compound	symmetry	functional	mean interatomic distance between palladium and its 11 nearest neighbouring atoms [Å]
CoPd2Ni3As3	Amm2	r2SCAN	2.710